Calculated properties

Calculations on the reaction Ru(C6H6)(chd)* + O* → Ru(cyclo[CH2CHCHCHCHCH])(C6H6)* + OH* on Ru(0001) precovered with 5.0 O per nm² (1.59 nm² cell, chd: 1,3-cyclohexadiene) with rev-vdW-DF2 yield a stretched C-H bond length in the TS geometry (bond breaking) of 1.41 Å, a forming H-O bond distance at the TS of 1.20 Å, an imaginary frequency of the transition state (magnitude, rigid slab) of 1364 cm-1, a Bader charge on the adsorbate in the transition state (net) of -0.07 e and a zero-point energy correction to the forward activation energy of -0.12 eV.